[r²SCAN] Nb4SiC3 (space group P63/mmc): room-temperature resistivity = 51 micro-ohm cm
[r²SCAN] tetragonal C2 Cu1 Th2 (space group I4/mmm): room-temperature resistivity = 32 micro-ohm cm
[GGA-PBEsol] cubic Au1 Pt6 Sb1 (space group Fm3̄m): room-temperature resistivity = 29 micro-ohm cm